We ran r²SCAN on NdNi2P2 (I4/mmm) and found that its free-carrier plasma frequency is 4.42 eV, its RMS Fermi velocity is 5.71 ×10⁵ m/s, its ρ·λ is 14.6 ×10⁻¹⁶ Ω m², its minimum plasma frequency is 4.19 eV, its maximum plasma frequency is 4.84 eV and its product of bulk resistivity and mean free path (ρ_0λ) along the optimal axis is 12.1 ×10⁻¹⁶ Ω m².